Calculated properties

ωB97X-D3(BJ) run on gaseous IrCp(vtms)(CO)⁺, doublet, cation of: carbonyl(cyclopentadienyl)(vinyltrimethylsilane)iridium finished: Hirshfeld charge of the iridium atom = 0.27 e, total Hirshfeld charge of the cyclopentadienyl group = 0.39 e, Hirshfeld charge on the vinyltrimethylsilane ligand = 0.23 e, sum of Hirshfeld atomic charges over the CO ligand = 0.11 e, Hirshfeld spin population on the Ir atom = 0.51, cyclopentadienyl ligand spin population from Hirshfeld analysis = 0.23